First-principles data

TaTiAl6 in Cmmm by EAM (force field) => θD from elastic constants 274.7 K
Li2HI in P4/mmm by DFT-PBEsol => θD from elastic constants 283.0 K
TiTaW2 in P4/mmm by DFT-PBEsol => θD from elastic constants 274.7 K
CaMg2N2 in P-3m1 by DFT-PBEsol => θD from elastic constants 714.5 K
HfNbN2 in P-6m2 by DFT (LDA) => θD from elastic constants 602.7 K
AgZnPS4 in I-4 by DFT-PBEsol => θD from elastic constants 262.6 K
w-BN in P63mc by DFT-PBEsol => θD from elastic constants 1908 K [experiment: Debye temperature 1460 K (w-BN (wurtzite))]
MoVC in P3m1 by DFT-r2SCAN => θD from elastic constants 660.8 K
HfZrCN in P4/mmm by DFT-PBEsol => θD from elastic constants 623.0 K
Cu2RhPt in I4/mmm by DFT-PBEsol => θD from elastic constants 313.4 K
MgTe in Cmc21 by DFT-PBEsol => θD from elastic constants 178.8 K
C49 HfSi2 in Cmcm by DFT-PBEsol => θD from elastic constants 462.2 K
ordered Cd0.5Zn0.5Se in P-4m2, -2% [001] uniaxial strain by DFT-PBEsol => θD from elastic constants 218.9 K
ordered AlP0.5As0.5 in R-3m by DFT-PBEsol => θD from elastic constants 457.9 K
InGa2AlAs4 in P-42m by DFT-PBEsol => θD from elastic constants 310.2 K
Al3BN2P2 in P-4m2, +2.4% [001] uniaxial strain by DFT-PBEsol => θD from elastic constants 791.1 K